Simulation summary

zinc-blende boron phosphide, point defect C_P, net charge -1 e; DFT-PBEsol (remark: from a small supercell, whose images affect the defect strongly); C-B bond length (4 nearest B atoms) 1.71 angstrom; C–B stretching force constant for the 4 nearest B neighbors 6.3 eV/Å²